Calculated properties

[r2SCAN meta-GGA] PuTl7 (space group Fm-3m, no. 225) (remark: the magnetic order is undecided): highest magnetic moment on any atom = 5.48 μB, magnetisation μ0M = 0.29 T, magnitude of the spin polarization at the Fermi level = 38 %, energy by which FM order is favored over the best competing order = 1 meV per magnetic atom